Computed values

- Cu2 O1 Ti3 in P4₁32, No. 213, Ni at the Cu position (Ni(Cu)), 1 out of 8: HSE06 density of states within about 0.4 eV of the Fermi level 0.682 states/eV per atom
- Pd2 Sb1 Te3 in P3̄, No. 147, neutral native Te interstitial (Teᵢ), 36-atom host supercell: SCAN density of states within about 0.4 eV of the Fermi level 0.507 states/eV per atom
- N15 P1 Ti10 Zr6 in C222, No. 21: vdW-DF2 density of states within about 0.4 eV of the Fermi level 0.449 states/eV per atom
- Gd1 In1 in R3̄m, No. 166: r2SCAN density of states within about 0.4 eV of the Fermi level 0.685 states/eV per atom, spin polarisation near the Fermi level 21.20 %, largest spin moment on one atom 6.944 μB
- Co1 Fe1 Ta1 Ti1 in F4̄3m, No. 216, neutral Ta vacancy (V(Ta)), 32-atom host supercell: r²SCAN+rVV10 (remark: doubtful) density of states within about 0.4 eV of the Fermi level 0.555 states/eV per atom, spin polarisation near the Fermi level 51.06 %, net spin moment of the cell 11.66 μB, largest spin moment on one atom 1.418 μB
- Al3 Ga5 N5 P3 in P3m1, No. 156, Si at the Ga position (Si(Ga)) (site 4 of 5), 1 out of 15: HSE06 density of states within about 0.4 eV of the Fermi level 0.072 states/eV per atom
- Ag4 Bi1 Sn1 in F4̄3m, No. 216, Sb at the Bi position (Sb(Bi)), 1 out of 4: PBEsol density of states within about 0.4 eV of the Fermi level 0.320 states/eV per atom
- Al1 Ga1 Pt1 Si1 Sr1 in C2, No. 5: LDA density of states within about 0.4 eV of the Fermi level 0.378 states/eV per atom
- B4 Co2 La2 Rh3 in Fmmm, No. 69, neutral Rh antisite on the La site (Rh(La)), 33-atom host supercell: r²SCAN+rVV10 density of states within about 0.4 eV of the Fermi level 0.324 states/eV per atom
- Au12 Cr2 Mo1 in I4/m, No. 87: LDA density of states within about 0.4 eV of the Fermi level 0.676 states/eV per atom, spin polarisation near the Fermi level 46.94 %, largest spin moment on one atom 3.461 μB
- ruthenium tribromide (RuBr₃) in P6₃/mcm, No. 193, neutral Cu at an interstitial site (Cuᵢ), 24-atom host supercell: rev-vdW-DF2 density of states within about 0.4 eV of the Fermi level 0.653 states/eV per atom
- FeAl2 in Fd-3m: PBEsol+SOC density of states within about 0.4 eV of the Fermi level 0.653 states/eV per atom
- Ra2VNbO6 in I4/mmm: r2SCAN (remark: not the ground state) density of states within about 0.4 eV of the Fermi level 0.296 states/eV per atom, spin polarisation near the Fermi level 99.95 %, largest spin moment on one atom 1.790 μB
- ScZr2Fe in P4mm: HISS density of states within about 0.4 eV of the Fermi level 0.550 states/eV per atom
- As2 Mg1 Pd7 Te2 in I4/mmm, No. 139, neutral As antisite on the Pd site (As(Pd)) (12-fold site), 24-atom host supercell: TM density of states within about 0.4 eV of the Fermi level 0.400 states/eV per atom
- Cu2 Ge1 Ti1 in P4/mmm, No. 123, Si at the Ge position (Si(Ge)), x_Si = 12.5%: PBEsol density of states within about 0.4 eV of the Fermi level 0.583 states/eV per atom
- Hf1 Pt6 Sc1 in P4/mmm, No. 123, neutral Pt vacancy (V(Pt)) (next to 4 Hf and 8 Pt), 32-atom host supercell: HSE06 (remark: doubtful) density of states within about 0.4 eV of the Fermi level 0.342 states/eV per atom
- C3 O1 Sc8 Se3 in R3̄m, No. 166: HSE06 density of states within about 0.4 eV of the Fermi level 0.290 states/eV per atom
- Pt2 Se4 Te2 Zr1 in P3m1, No. 156, neutral Zr vacancy (V(Zr)), 36-atom host supercell: r²SCAN+D3(BJ)+SOC density of states within about 0.4 eV of the Fermi level 0.210 states/eV per atom
- o-MAX TiMo₂AlC₂, Re at the Mo position (Re(Mo)), 1 out of 16: PBEsol density of states within about 0.4 eV of the Fermi level 0.441 states/eV per atom
- ZrNi8Zn3 in P3m1, neutral Zr-on-Ni antisite (site 2 of 4), 36-atom cell: HSE06 density of states within about 0.4 eV of the Fermi level 0.501 states/eV per atom
- Al2 C3 Hf2 Ti3 in R3̄m, No. 166, neutral Al antisite on the Ti site (Al(Ti)) (6-fold site), 40-atom host supercell: PBEsol density of states within about 0.4 eV of the Fermi level 0.323 states/eV per atom
- Cr1 N4 Ti2 Zr1 in I4/mmm, No. 139, neutral Ti vacancy (V(Ti)), 32-atom host supercell: r2SCAN density of states within about 0.4 eV of the Fermi level 0.380 states/eV per atom, spin polarisation near the Fermi level 13.94 %, net spin moment of the cell 10.83 μB, largest spin moment on one atom 2.838 μB
- Pt2 Sc1 Zn1 in I4/mmm, No. 139: r2SCAN density of states within about 0.4 eV of the Fermi level 0.299 states/eV per atom
- Co2 Lu2 Mg3 Y2 in P2/m, No. 10: optB88-vdW density of states within about 0.4 eV of the Fermi level 0.883 states/eV per atom
- 1T-SiTe2 in P-3m1, Se substituting for Si, 11.1% Se: r2SCAN density of states within about 0.4 eV of the Fermi level 0.367 states/eV per atom
- In1 Ni5 V1 in P4/mmm, No. 123: r2SCAN density of states within about 0.4 eV of the Fermi level 0.685 states/eV per atom
- As1 Cu1 Pd6 in C2/m, No. 12: HSEsol density of states within about 0.4 eV of the Fermi level 0.400 states/eV per atom
- palladium ditelluride (PdTe₂) in P3̄m1, No. 164: r²SCAN+rVV10 density of states within about 0.4 eV of the Fermi level 0.429 states/eV per atom
- Co1 Ge4 Ni3 in Pm, No. 6, neutral Ge vacancy (V(Ge)) (site 3 of 4), 32-atom host supercell: HSE06 density of states within about 0.4 eV of the Fermi level 0.269 states/eV per atom
- Al1 In4 P1 Sb4 in R3m, No. 160: r2SCAN density of states within about 0.4 eV of the Fermi level 0.041 states/eV per atom
- Ca3Ni2Zn2Sb4 in P-3m1, neutral Ni vacancy, 33-atom cell: r2SCAN density of states within about 0.4 eV of the Fermi level 0.476 states/eV per atom, spin polarisation near the Fermi level -21.28 %, net spin moment of the cell 1.723 μB, largest spin moment on one atom 0.286 μB